Calculated properties

[DFT (r2SCAN)] ScN (space group Fm-3m), (211) surface, 15.6 Å slab, with a stepped cut in a cell of 6.36 × 7.79 Å (remark: may depend on the slab's thickness; may be a surface state): binding energy of the highest occupied state relative to the vacuum level = 3.65 eV
[DFT (r2SCAN)] hafnia (100) surface (space group P42/nmc, #137), tetragonal structure, 17.9 Å slab, relaxed in the 1×1 cell, cut between atomic planes 1.79 Å apart, with Hf and O outermost on both sides (remark: may depend on the slab's thickness; may be a surface state): binding energy of the highest occupied state relative to the vacuum level = 5.81 eV